Simulation summary

hydroxylated monoclinic HfO₂ (001) facet with 7.6 μ-OH groups per nm², surface Hf atom (bonded to 6 O, and to N of the adsorbate; 1.1 Å below the adsorbate-free surface's top heavy atom) beside intact adsorbed pyridine, adsorption density 0.95 nm⁻²
functional: HSE06 ΔSCF on r2SCAN+rVV10 geometries
remark: its lab check passed, but had no case like this; its calibration, in a metal, may not carry over; less sure for a transition metal in a compound
EB(Hf 4f7/2) (adsorbate-free surface E_vac = 0, calibrated to one experimental line): 21.32 eV